First-principles data

Calculations on alpha-cristobalite SiO$_{2}$ with non-SCC DFTB (tight binding) yield a structural energy difference relative to the P43212 form of 0.00 meV atom⁻¹.

Calculations on hexagonal-diamond Ge (P63/mmc) with LDA yield a structural energy difference relative to the P43212 form of -120.7 meV atom⁻¹.